First-principles data

compound; symmetry; system; theory; result
Al4TeSe2S; P3; +2% biaxial strain in the (0001) plane, other dimensions held; PBE+D3(BJ); "nearest-neighbor distance averaged over all atoms 2.452 angstrom; minimum first-shell distance around S 2.313 angstrom; longest center-to-vertex distance in the S coordination polyhedron 2.359 angstrom"
ScCuI3Br; Cm; on the lattice of CuGaI3Br; PBE+D3(BJ); "nearest-neighbor distance averaged over all atoms 2.682 angstrom; mean Sc-site bond distance (CN = 6) 2.800 angstrom"
Ga; -; sheet; DFT-PBEsol; "nearest-neighbor distance averaged over all atoms 2.624 angstrom; thickness between the outermost atoms 2.624 angstrom; a-axis lattice constant 2.765 angstrom; b-axis lattice constant 4.684 angstrom; mean Ga-site bond distance (CN = 3) 2.688 angstrom"
Pb6S3SeTe2; C2/m; +1% biaxial strain in the (100) plane, other dimensions held; DFT-PBE; "nearest-neighbor distance averaged over all atoms 3.071 angstrom; minimum first-shell distance around Se 3.150 angstrom; longest center-to-vertex distance in the Se coordination polyhedron 3.154 angstrom"
Zr4HfS5Se5; P3m1; on the lattice of HfTi4S5Se5; PBE+D3(BJ); "nearest-neighbor distance averaged over all atoms 2.555 angstrom; mean Zr-site bond distance (CN = 6) 2.557 angstrom"
AlYLa2O6; C2/m; on the lattice of La2ScAlO6; DFT-r2SCAN; "nearest-neighbor distance averaged over all atoms 1.988 angstrom; mean Y-site bond distance (CN = 6) 2.159 angstrom"
NiSi; P213; on the lattice of IrSi; DFT-PBEsol; "nearest-neighbor distance averaged over all atoms 2.366 angstrom; mean Ni-site bond distance (CN = 13) 2.706 angstrom"
GaB4N5; R3m; +2% biaxial strain in the (10-10) plane, other dimensions held; DFT-r2SCAN; "nearest-neighbor distance averaged over all atoms 1.591 angstrom; minimum first-shell distance around N 1.531 angstrom; longest center-to-vertex distance in the N coordination polyhedron 1.669 angstrom"
AlNaSi; P4/nmm; +2.25% biaxial strain in the (001) plane, other dimensions held; DFT-PBEsol; "nearest-neighbor distance averaged over all atoms 2.771 angstrom; minimum first-shell distance around Na 3.147 angstrom; longest center-to-vertex distance in the Na coordination polyhedron 3.583 angstrom"
V2HfN3; P-3m1; on the lattice of HfZr2N3; DFT-PBEsol; "nearest-neighbor distance averaged over all atoms 2.160 angstrom; mean V-site bond distance (CN = 6) 2.303 angstrom"
TiTaRu2; P2/m; on the lattice of TiTaAl2; DFT-PBE; "nearest-neighbor distance averaged over all atoms 2.840 angstrom; mean Ru-site bond distance (CN = 12) 2.888 angstrom"
SnZnCdO4; Imma; +1.6% biaxial strain in the (010) plane, other dimensions held; DFT-PBEsol; "nearest-neighbor distance averaged over all atoms 2.081 angstrom; minimum first-shell distance around O 1.989 angstrom; longest center-to-vertex distance in the O coordination polyhedron 2.359 angstrom"
SrLa; Cmmm; on the lattice of SrEu; DFT-PBEsol; "nearest-neighbor distance averaged over all atoms 3.876 angstrom; mean La-site bond distance (CN = 8) 3.880 angstrom"
NbZrHf2O8; Pmm2; +2% biaxial strain in the (001) plane, other dimensions held; DFT-PBE; "nearest-neighbor distance averaged over all atoms 2.079 angstrom; minimum first-shell distance around O 2.062 angstrom; longest center-to-vertex distance in the O coordination polyhedron 2.092 angstrom"
beta-Si3N4; -; +1% biaxial strain in the (0001) plane, other dimensions held; DFT-PBEsol; "nearest-neighbor distance averaged over all atoms 1.748 angstrom; minimum first-shell distance around Si 1.748 angstrom; longest center-to-vertex distance in the Si coordination polyhedron 1.754 angstrom"
NbMoSe4; Cm; +1.5% uniaxial strain along [100], other dimensions held; r²SCAN+D3(BJ); "nearest-neighbor distance averaged over all atoms 2.547 angstrom; minimum first-shell distance around Nb 2.570 angstrom; longest center-to-vertex distance in the Nb coordination polyhedron 2.595 angstrom"
Ni9Al3C; P4/mmm; +2.4% biaxial strain in the (001) plane, other dimensions held; DFT-PBE; "nearest-neighbor distance averaged over all atoms 2.263 angstrom; minimum first-shell distance around Ni 1.857 angstrom; longest center-to-vertex distance in the Ni coordination polyhedron 2.685 angstrom"
AgLiSO4; P63; on the lattice of KLiSO4; DFT-PBE; "nearest-neighbor distance averaged over all atoms 1.691 angstrom; mean Ag-site bond distance (CN = 9) 2.919 angstrom"
NiCo6Ru; Pm; -2.25% uniaxial strain along [001], other dimensions held; DFT-PBEsol; "nearest-neighbor distance averaged over all atoms 2.410 angstrom; minimum first-shell distance around Co 2.386 angstrom; longest center-to-vertex distance in the Co coordination polyhedron 2.527 angstrom"
Zn2SeTe; Pm; -2.25% biaxial strain in the (001) plane, other dimensions held; DFT-r2SCAN; "nearest-neighbor distance averaged over all atoms 2.469 angstrom; minimum first-shell distance around Te 2.572 angstrom; longest center-to-vertex distance in the Te coordination polyhedron 2.606 angstrom"
BiCsF4; R-3m; +0.75% shear strain between [0001] and [1-100]; DFT-r2SCAN; "nearest-neighbor distance averaged over all atoms 2.428 angstrom; minimum first-shell distance around Cs 2.932 angstrom; longest center-to-vertex distance in the Cs coordination polyhedron 2.946 angstrom"
Ga2TeS; R-3m; on the lattice of Hg2TeS; DFT-PBEsol; "nearest-neighbor distance averaged over all atoms 2.830 angstrom; mean Ga-site bond distance (CN = 6) 2.879 angstrom"
CuAu-ordered Ga2PAs; P-4m2; on the lattice of Al2PAs; DFT-r2SCAN; "nearest-neighbor distance averaged over all atoms 2.401 angstrom; mean Ga-site bond distance (CN = 4) 2.415 angstrom"
Bi3Sb; Cm; +2.25% uniaxial strain along [100], other dimensions held; DFT-PBE; "nearest-neighbor distance averaged over all atoms 3.050 angstrom; minimum first-shell distance around Sb 3.028 angstrom; longest center-to-vertex distance in the Sb coordination polyhedron 3.039 angstrom"